Within PBEsol ΔSCF on r2SCAN+rVV10 geometries, an F atom (bonded to Si, and to Zr of the surface; F-Si 1.67 Å, F-surface Zr 2.35 Å) of intact adsorbed SiF4 on bare m-ZrO2(-111) surface (coverage 0.75 per nm²) (remark: not checked against measurements; at best metastable, as a reacted form is lower) is found to have a chemical shift ΔEb of the fluorine 1s binding energy relative to fluorine bonded to silicon in SiF4 vapour of -2.79 eV.
An F atom (in C4F5; bonded to C; F-C 1.35 Å) of reacted hexafluorobutadiene (split into C4F5 (on Si) and F (on Si)) on Si(100)-(2×1), with one F on each dimer atom (coverage 0.85 per nm²) was studied in PBEsol ΔSCF on r2SCAN+rVV10 geometries (remark: not checked against measurements; other products may be lower), where its F 1s BE shift from gas-phase C4F6 F bonded to C with a 1.35 Å F–C bond equals -0.91 eV.
An F atom (in C5H2F5O2; bonded to C; one of 4 alike) of reacted hexafluoroacetylacetone (enol) (split into C5H2F5O2 (on Ti) and F (on Ti)) on bare TiN (100) substrate (coverage 0.86 per nm²) was studied in r2SCAN ΔSCF on r2SCAN+rVV10 geometries (remark: not checked against measurements; other products may be lower), where its core-level F 1s binding-energy shift (relative to F bonded to C in gaseous Hhfac, a mean over 6 such atoms, after adding the adsorbate-free surface's work function) equals -2.76 eV, its initial-state part of the F 1s shift (relative to F bonded to C in gaseous Hhfac, a mean over 6 such atoms, after adding the adsorbate-free surface's work function) equals -1.05 eV and its final-state (screening) part of the F 1s shift (relative to F bonded to C in gaseous Hhfac, a mean over 6 such atoms, after adding the adsorbate-free surface's work function) equals -1.71 eV.
Within HSE06 ΔSCF on r2SCAN+rVV10 geometries, an F atom (bonded to W, and to Al of the surface; one of 2 alike) of intact adsorbed WF6 on AlN(0001), with three F for every four top Al atoms (coverage 1.00 per nm²) (remark: not checked against measurements; the slab has an unscreened polarization field; a bond of the surface opens) is found to have a chemical shift ΔEb of the fluorine 1s binding energy relative to fluorine bonded to tungsten in WF6 vapour of -0.09 eV.
An F atom (in F4Mo; bonded to Mo, and to Ti of the surface) of reacted MoF6 (split into F4MoO (with O from the slab, on O and Ti) and 2 × F (on Ti)) on TiO2(110) (rutile, clean surface) (coverage 0.87 per nm²) was studied in PBEsol ΔSCF on r2SCAN+rVV10 geometries (remark: not checked against measurements; other products may be lower), where its chemical shift ΔEb of the fluorine 1s binding energy relative to fluorine bonded to molybdenum in MoF6 vapour equals -2.75 eV.
Within r2SCAN ΔSCF on r2SCAN+rVV10 geometries, an F atom (bonded to 2 Hf of the surface) of reacted XeF2 (split into Xe (with no bond to the surface) and 2 × F (on Hf)) on hydroxylated monoclinic HfO2(001), with 7.6 bridging OH per nm² (coverage 0.95 per nm²) (remark: not checked against measurements; other products may be lower) is found to have a chemical shift ΔEb of the fluorine 1s binding energy relative to fluorine bonded to xenon in XeF2 vapour of -0.88 eV, an initial-state contribution to the fluorine 1s chemical shift from fluorine bonded to xenon in XeF2 vapour of 0.06 eV and a screening contribution to the F 1s binding energy shift with respect to F bound to Xe in gaseous XeF2 of -0.94 eV.
Within PBEsol ΔSCF on r2SCAN+rVV10 geometries, an F atom (bonded to C) of intact adsorbed CF2 on (110) surface of molybdenum with a 2×1 superstructure of oxygen in threefold hollows at half-monolayer coverage (coverage 0.89 per nm²) (remark: not checked against measurements) is found to have a F 1s binding energy shift relative to F bonded to C in gas-phase CF2 (work function of the adsorbate-free surface added) of -4.66 eV.
Within r2SCAN ΔSCF on r2SCAN+rVV10 geometries, an F atom (bonded to C; F-C 1.40 Å; one of 2 alike) of intact adsorbed hexafluorobutadiene on bare GaAs(110) (coverage 0.74 per nm²) (remark: not checked against measurements) is found to have a F 1s BE shift from gas-phase C4F6 F bonded to C with a 1.31 Å F–C bond of -3.94 eV, an initial-state part of the F 1s shift (relative to F bonded to C in gaseous C4F6, F-C 1.31 Å) of -1.72 eV and a final-state (screening) part of the F 1s shift (relative to F bonded to C in gaseous C4F6, F-C 1.31 Å) of -2.22 eV.
An F atom (bonded to C, and to Si of the surface) of intact adsorbed octafluorocyclobutane on bare (0001) face of beta-Si3N4 (coverage 0.67 per nm²) was studied in HSE06 ΔSCF on r2SCAN+rVV10 geometries (remark: not checked against measurements; the surface is metastable, as it has a lower form; at best metastable, as a reacted form is lower), where its chemical shift ΔEb of the fluorine 1s binding energy relative to fluorine bonded to carbon in C4F8 vapour equals 0.09 eV.
Within r2SCAN ΔSCF, a fluorine atom occupying a carbon lattice site complexed with a gallium atom occupying a silicon lattice site in 4H-SiC (4H polytype, charge +2, on the Si site with 4 C at 1.89 to 1.90 Å and the C site with 4 Si at 1.89 Å, atom: F with 2 Si at 1.88 to 2.06 Å and 1 Ga at 2.36 Å, part of the defect) (remark: such values missed their lab check, which had only other elements) is found to have a F 1s BE shift referenced to the fluorine-on-carbon defect with charge +1 of 0.57 eV, a F 1s BE shift due to initial-state effects, relative to the F-on-C defect at q = +1 of 0.93 eV and a final-state component of the F 1s CLS (vs. F_C with q = +1) of -0.36 eV.
Within HSE06 ΔSCF on r2SCAN+rVV10 geometries, an F atom (bonded to 4 La of the surface) of reacted MoF6 (split into F5MoO (with O from the slab, on La) and F (on La)) on adsorbate-free hexagonal La2O3(0001) (coverage 0.83 per nm²) (remark: not checked against measurements; other products may be lower; a little less sure, as it converged slowly) is found to have a chemical shift ΔEb of the fluorine 1s binding energy relative to fluorine bonded to molybdenum in MoF6 vapour of -4.02 eV.
An F atom (bonded to 2 Zn of the surface) of reacted ClF3 (split into ClF2 (on O and Zn) and F (on Zn)) on bare (10-10) facet of hexagonal wurtzite ZnO (coverage 0.75 per nm²) was studied in HSE06 ΔSCF on r2SCAN+rVV10 geometries (remark: not checked against measurements; other products may be lower), where its EB(F 1s) minus mean EB of the 3 F bonded to Cl in gaseous ClF3 equals -4.35 eV.